Formula	Space group	Method	Remark	ΔHf [eV/atom]
Sr2Ag2Al	Immm	PBEsol	-	-0.28
BeSe	P4₂/mnm	HSE06	-	-0.88
TiMoTaSe6	P3m1	vdW-DF3-opt2	-	-0.82
MgCdInBi	Pmmm	LDA	-	-0.04
InSeI	C2/m	vdW-DF3-opt1	doubtful: it relaxed to a cell whose proportions differ from the given one's by over 8%	-0.64
KNaTeBr₂Cl₄	C2	PET-OMAD-S (machine-learned potential)	-	-1.17
Sc₄Ag₄AlIn₃	Imm2	PBEsol	doubtful: it relaxed to a cell whose proportions differ from the given one's by over 8%	-0.39
In₃BSbAs₃	Amm2	HSE06	-	-0.07
AgGeNO	Pmmn	HSE06	doubtful: it relaxed to a cell whose proportions differ from the given one's by over 8%	-0.15
RhAg₅	P4/mmm	PBEsol	-	0.12
RbK₃S₂	P-4m2	LDA	doubtful: it includes the strain energy of another functional's geometry	-1.15
WCo	P4/mmm	r²SCAN+rVV10	-	0.18
La₂LuSnN	P4/mmm	PET-OMAD-S (machine-learned potential)	-	-1.01
GdSnO	P4/nmm	MACE-MPA-0 (machine-learned potential)	-	-2.27
Y₂InSe	R-3m	r2SCAN	-	-1.31
AgTaCu₂	P-6m2	r2SCAN	-	0.21
PdGeTe	F-43m	AM05	-	-0.25
Sn2PbSi5	P-42m	SevenNet-0 (machine-learned potential)	-	0.29
SnSSe	I2₁2₁2₁	HSE06	-	-0.37
Li₂InAlSe₄	I-4	PET-OMat-S (machine-learned potential)	-	-0.99
CuAg₇P₄	P-43m	PET-MAD-S 1.6 (machine-learned potential)	-	0.19
Mn₂GaGe	I4mm	AM05	doubtful: it includes the strain energy of another functional's geometry	0.12
Nb3VGa2C2	P3m1	optB88-vdW	doubtful: it includes the strain energy of another functional's geometry	-0.54
MgZn₂SSe₂	P3m1	PBEsol	-	-0.73